First-principles data

The reaction O-SiH(NMe2)2* + H2O → O-SiH(NMe2)(OH)* + HNMe2 (co-reactant's ligand exchange; following O-H* + SiH(NMe2)3 → O-SiH(NMe2)2* + HNMe2; the grafted Si is bonded to one O of the surface) on a-SiO2 with 4.1 OH/nm² (1.45 nm² cell) was studied in ωB97M-V//r2SCAN+rVV10 with a CCSD(T) cluster correction (remark: r2SCAN+rVV10 missed its lab check on barriers; a higher saddle may lie on the way; one patch of a glass that a learned potential made; the by-product is still bonded), where its ΔE‡_rev (adsorbed products) equals 0.46 eV.

The etch step (*Ge)2SiF2 + F(g) → (*Ge)SiF3 + *Ge• (F• breaking the Si-Ge back bond, from the Si side; once the site has reacted with 1 F2; Ge in place of three of the site's Si neighbours) on Si(100)-(2×1), with one F on each dimer atom (1.18 nm² cell) was studied in rev-vdW-DF2//r2SCAN+rVV10 (remark: r2SCAN+rVV10 missed its lab check on barriers; a barrierless path may exist; its electronic state is in doubt; semilocal DFT tends to lower or remove radicals' barriers; the path was followed in a higher electronic state; the saddle covers only a later part of the step; the saddle covers only part of the step), where its reverse reaction barrier equals 0.48 eV.

Within r2SCAN+rVV10, an O dangling bond (backed by one Si) near the interface of SiO2 on Si(001) (3.8 Å into the amorphous SiO2 from interface 1, total charge 0, reaction: O-H + H′2 → O-H′ + HH′) (remark: one path at one site in one model; the same calculation in HSE06 missed its lab check) is found to have an E_a,rev of 2.78 eV.

Within ωB97M-V//r2SCAN+rVV10, the etch step *AlCl + *OH + HCl(g) → *AlCl-Cl + H2O(g) (HCl turning OH into H2O) on chlorinated α-Al2O3(0001), with 5.1 terminal Cl and 5.1 bridging OH per nm² (1.37 nm² cell) (remark: not checked against measurements; the product is barely a minimum) is found to have a barrier for the reverse step, starting from the adsorbed products of 0.02 eV.

a Si dangling bond (backed by two N and one O) near the interface of Si2N2O on Si(001) (3.4 Å into the amorphous Si2N2O from interface 2, total charge +1, reaction: Si-H + H on an anion → bare Si + H2) was studied in r2SCAN meta-GGA (remark: one path at one site in one model; the bonds that change differ from those named; not checked against measurements), where its E_a,rev equals 0.73 eV.

Within HSE06-D3(BJ)//r2SCAN+rVV10, the etch step *AlF + *N + HF(g) + H2O(g) → *AlF-F + *N-H + H2O(g) (HF splitting its H-F bond over AlF and N, with H2O as the proton's relay) on AlN(0001), with three F for every four top Al atoms (at a site with one N that starts bonded to Al at 1.91, Al at 1.93, Al at 1.94 and Al at 1.95 Å, 1.00 nm² cell) (remark: not checked against measurements; a higher saddle may lie on the way; a lower path may exist; other bonds change too; the polar slab has an unscreened field; the product isn't quite the equation's; the saddle covers only a later part of the step; the saddle covers only part of the step) is found to have a ΔE‡_rev (adsorbed products → TS) of 1.80 eV.

The etch step (*Ge)GeF3 + HF(g) → *GeH + GeF4(g) (HF breaking the last Ge-Ge back bond; once the site has reacted with 2 F2) on F-Ge(100) surface (2×1, 1 F on each dimer atom) (1.28 nm² cell) was studied in rev-vdW-DF2//r2SCAN+rVV10 (remark: r2SCAN+rVV10 missed its lab check on barriers; a higher saddle may lie on the way; may include the relief of strain in an etched pit; the by-product is still bonded), where its ΔE‡_rev (adsorbed products → TS) equals 1.05 eV.

The etch step *MgF + HF(g) → *MgF-F + H (on 1 O) (HF splitting its H-F bond; once the site has reacted with 1 HF) on adsorbate-free MgO(100) (1.41 nm² cell) was studied in r2SCAN+rVV10 (remark: not checked against measurements; a lower path may exist; the product isn't quite the equation's; the saddle may be that of another motion), where its reverse barrier (from the adsorbed state) equals 0.62 eV.

Within r2SCAN+rVV10, the etch step *Ti + *OH + HF(g) + NH3(g) → *Ti-F + H2O(g) + NH3(g) (HF turning OH into H2O, with NH3 as the proton's relay) on hydroxylated anatase TiO2(001) carrying 4.7 singly coordinated OH per nm² (1.28 nm² cell) (remark: not checked against measurements; a barrierless path may exist; a higher saddle may lie on the way; the product is barely a minimum; the saddle covers only a later part of the step; the saddle covers only part of the step) is found to have a barrier for the reverse step, starting from the adsorbed products of 0.01 eV.

The etch step (*Si)SiCl3 + HCl(g) → *SiH + SiCl4(g) (HCl breaking the last Si-Si back bond; once the site has reacted with 2 Cl2) on 2×1-reconstructed Si0.5Ge0.5(100) surface, one Cl per dimer atom (1.22 nm² cell) was studied in HSE06-D3(BJ)//r2SCAN+rVV10 with a ωB97M-V cluster correction (remark: r2SCAN+rVV10 missed its lab check on barriers; a barrierless path may exist; a higher saddle may lie on the way; includes the strain of a crowded layer; one random arrangement of the alloy; other bonds change too; the saddle covers only a later part of the step; the saddle covers only part of the step), where its barrier for the reverse step, starting from the adsorbed products equals 3.07 eV.

Within HSE06 hybrid DFT, an O vacancy near the monoclinic-HfO2(001)/amorphous-SiO2 interface (2.5 Å into the monoclinic HfO2 from interface 1, total charge 0, reaction: among the atoms of the O vacancy + H2, a step that breaks Hf-H and forms Hf-H and Hf-H) (remark: one path at one site in one model; a more direct path may be much lower; a doubtful saddle; no saddle lies above both ends; the path dips below its end; the products have a lower arrangement; not checked against measurements) is found to have an E_a,rev of 0.95 eV.

Within HISS, near-interface oxygen vacancy in a-Al2O3/a-In3GaZn2O8 (0.6 Å into the amorphous In3GaZn2O8 from interface 2, total charge +1, reaction: H in the O vacancy → the vacancy + H on a nearby anion) (remark: one path at one site in one model; the products have a lower arrangement; not checked against measurements) is found to have an E_a,rev of 0.87 eV and a total-energy change from initial to final state of 0.98 eV.

a normal Al-O bond near the interface of amorphous Al2O3 on bixbyite In2O3(001) (0.4 Å into the amorphous Al2O3 from interface 1, total charge 0, reaction: Al-O + H2O → Al-OH + H-O) was studied in HISS (remark: one path at one site in one model; the bonds that change differ from those named; an end point may not be fully relaxed; not checked against measurements), where its E_a,rev equals 0.90 eV.

Within r2SCAN meta-GGA, a Si dangling bond backed by two C and one N near the nitrided SiO2/4H-SiC(11-20) interface (0.6 Å into the 4H-SiC from interface 2, total charge +1, reaction: Si-H + H on an anion → bare Si + H2) (remark: one path at one site in one model; the same calculation in HSE06 missed its lab check) is found to have an E_a,rev of 0.31 eV.

Within HISS, an Si2=N• dangling bond near the Si3N4/polar Al0.25Ga0.75N interfaces (5.5 Å into the amorphous Si3N4 from interface 1, the metal face, (0001), of Al0.25Ga0.75N against Si3N4, total charge 0, reaction: N• + H2 → N-H + H) (remark: one path at one site in one model; an end point may not be fully relaxed; more than one step, with one saddle converged; the path dips below its end; not checked against measurements) is found to have an E_a,rev of 1.17 eV.